1. a-InGaZnO (In:Ga:Zn = 2:3:1), O atom (of a hydroxyl; neighbours Ga at 1.93 Å (which has 4 O), In at 2.17 Å (6 O); H at 0.986 Å; 0.99 Å from the defect) at interstitial H (charge -1; as a hydroxyl; nearest metals Ga at 2.4 Å, In at 2.6 Å, Ga at 2.6 Å, In at 3.0 Å and Zn at 3.1 Å): HSE06 ΔSCF on r2SCAN geometries (remark: a learned potential made the glass; metals trap two of the electrons, and in HSE06 such forms are almost never as stable as charge +1; without the cell's charged background, about 0.2 eV higher per unit of positive charge) O 1s binding energy relative to the average for oxygen in the defect-free film 0.61 eV
2. TiN(111)/orthorhombic Hf0.5Zr0.5O2/TiN(111) stack, O atom (bonded to 2 Hf at 2.02 to 2.07 Å and 1 Zr at 2.14 Å; 3.5 Å into the orthorhombic Hf0.5Zr0.5O2 from the electrode's outer plane that the polarization points away from) in a stack: LAK ΔSCF on r2SCAN geometries (remark: atoms' shifts narrowly missed their lab check; one small model of the interface; the stack's own moments are left out; the shift's zero is unsure by a few tenths of an eV) shift in oxygen 1s binding energy from the average for orthorhombic-phase Hf0.5Zr0.5O2 lying 3 to 5.5 Å from the metal electrode -0.27 eV
3. Si4O5N2 on Si(001), O atom (bonded to 2 Si at 1.64 Å with an angle of 154°; 2.6 Å from the defect's centre; 3.5 Å into the amorphous Si4O5N2 from the interface) at an O vacancy (charge 0; 4.8 Å into the amorphous Si4O5N2 from the interface) in a stack: PBEsol ΔSCF on HSE06 geometries (remark: atoms' shifts narrowly missed their lab check; one small model of the interface) O 1s XPS peak shift toward higher binding energy from the average position inside the amorphous Si4O5N2 before the defect is introduced -0.25 eV, O 1s ΔBE (initial-state part, ref. mean BE inside a-Si4O5N2 without the defect) 0.04 eV, final-state contribution to the O 1s core-level shift relative to the mean line inside defect-free amorphous Si4O5N2 -0.29 eV
4. orthorhombic HfO2(100) on amorphous SiO2, O atom (bonded to 1 Si at 1.64 Å and 2 Hf at 2.16 to 2.17 Å; 0.1 Å into the amorphous SiO2 from the interface) in a stack: r2SCAN ΔSCF on HSE06 geometries (remark: atoms' shifts narrowly missed their lab check; one small model of the interface; includes this model's interface dipole) ΔE_B(O 1s) relative to the average in the orthorhombic HfO2 interior 0.49 eV